Computed values

## alpha-aluminum(III) oxide, C–F complex (C_Al–F_O), spin-1/2 center with charge +3 and roughly C1 symmetry
PBEsol on HSE06 geometries results
N↑ − N↓ summed over all Al atoms: -0.01 electrons
N↑ − N↓ summed over all C atoms: 0.00 electrons
N↑ − N↓ summed over all F atoms: 0.00 electrons
N↑ − N↓ summed over all O atoms: 1.01 electrons